Computed values

## ScMnGa5 in P4/mmm
r2SCAN meta-GGA results
magnetic moment: 0.0 μ_B/atom

## Bi2Sn5Te4Se4 in P-3m1
r²SCAN+rVV10 results
magnetic moment: 0.0 μ_B/atom